Formula; Symmetry; Method; Density of states at the Fermi level [per eV per atom]
ScAgIn; P6_3/mmc; DFT (r2SCAN); 0.60
CeMnIrSi2; I-4m2; DFT (r2SCAN); 0.67